crystal & case & method & remark & overall reaction energy per atom removed [eV] \\
\hline
fluorinated m-ZrO$_2$($\bar{1}$11), F areal density 18.0 × 10¹⁴ cm⁻² & reaction Zr* + 4 F* + 2 SiBr4(g) → Zr vacancy + ZrF2Br2(g) + 2 SiFBr3(g) at a top Zr atom (originally bonded to 6 F; already out on the surface, 6.4 Å from its lattice site), rebuilt surface geometry, in-plane cell area 1.33 nm² & RPBE//r²SCAN+rVV10 & r2SCAN+rVV10 missed its lab check on which materials etch; the surface has many rebuilt forms, and lower ones may exist; the surface is metastable, as it has a lower form & 0.45 \\